Task: estimate the DFT-r2SCAN result for GdGaF6 (space group R-3).
Answer: effective density of valence states at 300 K 1e+21 per cm³, distance to the next valence band of its spin 0.00 eV and distance to the valence top of the other spin 0.48 eV

Q: What does r2SCAN+rVV10 give for orthorhombic caustic soda?
A: The effective density of valence states at 300 K is 3.2e+20 per cm³ and the distance to the next valence band is 0.01 eV.

Q: What does r2SCAN+U+rVV10 give for trigonal NiO₈Tc₂ (space group P3̄m1, #164)?
A: The effective density of valence states at 300 K is 4.1e+20 per cm³, the distance to the next valence band of its spin is 0.00 eV and the distance to the valence top of the other spin is 0.08 eV.

Q: What does r2SCAN+U give for triclinic CCl₁₂Ti₆ (space group P1, #1)?
A: The effective density of valence states at 300 K is 9.9e+20 per cm³, the distance to the next valence band of its spin is 0.22 eV and the distance to the valence top of the other spin is 0.02 eV.